{"compound": "α-cristobalite SiO2(101) with 4.9 single silanols per nm²", "system": "band of the Si-O stretch of O bonded to Hf and Si (mixed with the symmetric N-C stretch of CH3 bonded to N; the lower in wavenumber of 2 such; one mode per cell) at the reacting site after the step Hf-O-H* + SiH(NMe2)3 → Hf-O-SiH(NMe2)2* + HNMe2 (earlier: HfCl4 binds at O-H and loses Cl as HCl, then H2O replaces the grafted group's Cl with OH, releasing HCl (three times)), 1.6 nm² cell", "method": "rev-vdW-DF2", "remark": "such values missed their lab check in r2SCAN+rVV10; the product may have lower forms", "harmonic wavenumber [cm-1]": 908}